Calculated properties

According to TASK on r²SCAN geometries, GaSb (F-43m) with Bi on 3.12% of the Sb sites (5.5×10²⁰ cm⁻³) (periodic array of neutral dopants, at the undoped r2SCAN+rVV10 lattice, no spin-orbit coupling) (remark: not checked against measurements) has a conduction band energy at the L point with respect to the CBM in the pristine host of 0.225 eV, a Δ(EL − Ec) of the L conduction valley on doping of 0.019 eV, an energy of the conduction-band valley 0.81 of the way from the zone centre to X in the undoped crystal, measured from the conduction-band edge of 0.684 eV and a doped-minus-undoped energy of the conduction valley at fraction 0.81 along Γ–X, each referenced to its own band edge of 0.037 eV.
At the HSE06 on r²SCAN geometries level, sulfur-doped AlSb (F-43m) with a dopant concentration of 5.4×10²⁰ atoms/cm³ (3.12% of the antimony replaced) (periodically arranged neutral impurities, cell dimensions from r2SCAN+rVV10 for the undoped crystal, no spin-orbit interaction) (remark: not checked against measurements; its carriers are neither clearly free nor bound) shows a conduction band energy at the L point with respect to the CBM in the pristine host of 0.191 eV and an undoped-host Γ-valley offset EΓ − Ec of 0.527 eV.
According to r²SCAN, ZnTe:Cl (F-43m, [Cl] = 1.1×10²¹ cm⁻³, 6.25% of the Te sublattice) (periodically arranged neutral impurities, cell dimensions from r2SCAN+rVV10 for the undoped crystal, no spin-orbit interaction) (remark: not checked against measurements) has a conduction band energy at the L point with respect to the CBM in the pristine host of 0.355 eV and a Δ(EL − Ec) of the L conduction valley on doping of 0.284 eV.